Simulation summary

BaZn2Ge2 (space group I4/mmm) by r2SCAN => shear modulus 39.3 GPa, Young's modulus 96.5 GPa, Poisson ratio 0.23, density 6.35 g/cm³, hydrostatic bulk modulus 59.3 GPa, universal anisotropy index 0.18
monoclinic Sn2Ru2YLa (space group Cm) by r2SCAN => shear modulus 38.4 GPa, Young's modulus 98.8 GPa, Poisson ratio 0.29, density 7.92 g/cm³, hydrostatic bulk modulus 77.1 GPa, universal anisotropy index 0.65
trigonal Zn2Ag2CaBa (space group P-3m1) by r2SCAN => shear modulus 10.8 GPa, Young's modulus 29.8 GPa, Poisson ratio 0.38, density 5.69 g/cm³, hydrostatic bulk modulus 38.6 GPa, universal anisotropy index 0.27
tetragonal Al5Co4V (space group P4/mmm) by r2SCAN => shear modulus 117 GPa, Young's modulus 281 GPa, Poisson ratio 0.20, density 5.81 g/cm³, hydrostatic bulk modulus 154 GPa, universal anisotropy index 0.62
V2Ga5 (space group P4/mbm) by r2SCAN => shear modulus 84.4 GPa, Young's modulus 201 GPa, Poisson ratio 0.19, density 6.92 g/cm³, hydrostatic bulk modulus 107 GPa, universal anisotropy index 0.07
tetragonal Cu2TaHfGe4 (space group P4mm) by r2SCAN => shear modulus 88.0 GPa, Young's modulus 220 GPa, Poisson ratio 0.25, density 10.4 g/cm³, hydrostatic bulk modulus 145 GPa, universal anisotropy index 0.31
triclinic RuMgLa2Sr2O8 (space group P-1) by r2SCAN => shear modulus 73.3 GPa, Young's modulus 186 GPa, Poisson ratio 0.27, density 6.11 g/cm³, hydrostatic bulk modulus 131 GPa, universal anisotropy index 0.26
monoclinic Sr2GeAsN (space group P2_1/m) by r2SCAN => shear modulus 27.2 GPa, Young's modulus 69.2 GPa, Poisson ratio 0.27, density 4.74 g/cm³, hydrostatic bulk modulus 50.8 GPa, universal anisotropy index 0.77
orthorhombic AlIr2Sr2 (space group Immm) by r2SCAN => shear modulus 38.0 GPa, Young's modulus 99.1 GPa, Poisson ratio 0.31, density 8.57 g/cm³, hydrostatic bulk modulus 81.6 GPa, universal anisotropy index 0.45
Zr3Mn2Ag (space group P4/mmm) by r2SCAN => shear modulus 38.2 GPa, Young's modulus 100 GPa, Poisson ratio 0.31, density 7.04 g/cm³, hydrostatic bulk modulus 89.2 GPa, universal anisotropy index 2.0
Mn2O(PO4) (space group C2/c) by r2SCAN+U => shear modulus 63.9 GPa, Young's modulus 166 GPa, Poisson ratio 0.30, density 3.97 g/cm³, hydrostatic bulk modulus 131 GPa, universal anisotropy index 0.48
tetragonal AuPd2W (space group P4/mmm) by r2SCAN => shear modulus 70.5 GPa, Young's modulus 190 GPa, Poisson ratio 0.34, density 15.8 g/cm³, hydrostatic bulk modulus 202 GPa, universal anisotropy index 0.78